DFT results

According to ωB97M-V//r²SCAN+rVV10, CF2 on a Si(100)-(2×1) slab whose dimer atoms each carry one Cl (coverage 0.85 × 10¹⁴ cm⁻², molecular state) (remark: not checked against measurements; at best metastable, as a reacted form is lower in r2SCAN+rVV10) has an adsorption energy (negative if bound) of -0.12 eV.
According to rev-vdW-DF2//r²SCAN+rVV10, atomic H adsorbed on α-cristobalite SiO2(101) with 4.9 F per nm² (coverage 0.61 per nm²) (remark: not checked against measurements) has an adsorption energy (negative if bound) of -0.07 eV and an adsorption energy relative to ½ H2 of 2.36 eV.